First-principles data

Task: estimate the DFT-r2SCAN result for a neutral In-on-Al antisite (site 1 of 2) in Sc2InAl2N5 (space group Imm2) (50-atom cell, from the pure elements).
Answer: defect formation energy 3.1 eV

Q: What does SevenNet-0 (machine-learned potential) give for a neutral Zn-site vacancy (site 1 of 3) in Cd3HgZn3S7 (space group R3m) (vs. pure elements, 42 atoms/cell)?
A: The defect formation energy is 3.6 eV.

Q: What does DFT-r2SCAN give for a neutral Al-site vacancy in Al2BiSbO8 (space group Cmmm) (vs. pure elements, 24 atoms/cell)?
A: The defect formation energy is 14.1 eV.

Task: estimate the DFT-r2SCAN result for neutral antisite Zn on the Cd sublattice (site 1 of 2) in Mg3Cd2Zn3O8 (space group P3m1) (vs. pure elements, 64 atoms/cell).
Answer: defect formation energy -1.1 eV

Task: estimate the OFR2 result for a neutral C interstitial in Ta6AlGe (space group Pm-3) (vs. pure elements, 32 atoms/cell) (remark: doubtful: it includes the strain energy of another functional's geometry).
Answer: defect formation energy 0.8 eV

Q: What does PET-OMat-S (machine-learned potential) give for a neutral Ta vacancy (next to 3 S and 3 Se) in Ta2Mo2S3Se5 (space group P3m1) (36-atom cell, from the pure elements) (remark: doubtful: it includes the strain energy of another functional's geometry)?
A: The defect formation energy is 3.9 eV.

Q: What does optB86b-vdW give for a neutral In-site vacancy (site 4 of 5) in In5Ga2As2Sb5 (space group R3m) (vs. pure elements, 42 atoms/cell) (remark: doubtful: it includes the strain energy of another functional's geometry)?
A: The defect formation energy is 1.6 eV.

Q: What does DFT-PBEsol give for a neutral Mo-site vacancy in Mo3Ni (space group Pm-3n) (32-atom cell, Mo-rich growth conditions)?
A: The defect formation energy is 2.8 eV.

Task: estimate the SevenNet-l3i5 (machine-learned potential) result for a neutral Zn self-interstitial in La2Pd5Zn2 (space group P4/mmm) (vs. pure elements, 36 atoms/cell).
Answer: defect formation energy 0.7 eV

Task: estimate the optB86b-vdW result for neutral antisite Al on the Ga sublattice (site 2 of 2) in Ga3AlN2P2 (space group Amm2) (vs. pure elements, 32 atoms/cell) (remark: doubtful: it includes the strain energy of another functional's geometry).
Answer: defect formation energy -1.1 eV

Task: estimate the DFT-HSE06 result for a neutral Ir-on-Mo antisite (site 2 of 3) in V6Mo5Ir (space group Immm) (24-atom cell, from the pure elements) (remark: doubtful: it includes the strain energy of another functional's geometry).
Answer: defect formation energy -1.5 eV

Q: What does MS-PBEl give for a neutral Si-site vacancy in ordered TaSi0.5Ge0.5 (space group Pmm2) (vs. pure elements, 32 atoms/cell) (remark: doubtful: it includes the strain energy of another functional's geometry)?
A: The defect formation energy is 2.6 eV.

Task: estimate the DFT-PBEsol result for a neutral Ar interstitial in MgGdIn (space group P-62m) (vs. pure elements, 27 atoms/cell).
Answer: defect formation energy 4.7 eV

Task: estimate the DFT-HSE06 result for neutral antisite Ca on the Ba sublattice (site 1 of 3) in ordered Ba0.75Ca0.25 (space group C2/m) (32-atom cell, Ba-rich growth conditions) (remark: doubtful: it includes the strain energy of another functional's geometry).
Answer: defect formation energy -0.4 eV

Task: estimate the optPBE-vdW result for neutral antisite Pd on the Ni sublattice in SrPdNiZn (space group R3m) (vs. pure elements, 32 atoms/cell) (remark: doubtful: it includes the strain energy of another functional's geometry).
Answer: defect formation energy -0.7 eV

Task: estimate the MACE-MPA-0+D3(BJ) (machine-learned potential) result for a neutral Sb self-interstitial in In4Al2As5Sb (space group P3m1) (vs. pure elements, 36 atoms/cell) (remark: doubtful: the cell, or its vacuum, may be too small for this result).
Answer: defect formation energy 1.5 eV

Q: What does DFT-PBEsol give for a neutral In vacancy (site 1 of 2) in CaIn6Sn (space group P4/mmm) (32-atom cell, from the pure elements) (remark: doubtful)?
A: The defect formation energy is 0.7 eV.

Q: What does DFT-PBEsol give for a neutral O-site vacancy (site 1 of 5) in Lu2GeSiO7 (space group Cm) (vs. pure elements, 33 atoms/cell)?
A: The defect formation energy is 4.0 eV.

Q: What does r2SCAN+SOC give for a neutral Zn-site vacancy in BaPtZn (space group P63/mmc) (vs. pure elements, 24 atoms/cell)?
A: The defect formation energy is 1.1 eV.

Q: What does r2SCAN+D3(BJ) give for a neutral Se-site vacancy (site 1 of 2) in TiSn3S6Se2 (space group P3m1) (vs. pure elements, 36 atoms/cell)?
A: The defect formation energy is 1.5 eV.

Q: What does DFT-r2SCAN give for a neutral He interstitial in MnRh2TeO8 (space group P2/m) (vs. pure elements, 24 atoms/cell)?
A: The defect formation energy is 1.8 eV.

Task: estimate the r2SCAN+D3(BJ) result for a neutral He interstitial in Ba5LaO6 (space group C2/m) (vs. pure elements, 36 atoms/cell) (remark: doubtful: it includes the strain energy of another functional's geometry).
Answer: defect formation energy 0.9 eV

Q: What does DFT-r2SCAN give for a neutral N interstitial in ScHf5N5 (space group P-1) (33-atom cell, from the pure elements) (remark: doubtful)?
A: The defect formation energy is -3.8 eV.

Task: estimate the DFT-r2SCAN result for neutral antisite Cu on the Nb sublattice (14-fold site) in Nb3Ru4Cu (space group I4/mmm) (vs. pure elements, 32 atoms/cell).
Answer: defect formation energy 1.3 eV